DFT results

With HSE06, we obtain for the (001) surface of Cs3H2F in Immm (19.6 Å film) an extent of the slab's atomic coordinates along the surface normal of 17.46 angstrom and a shortest interatomic distance of 2.933 angstrom.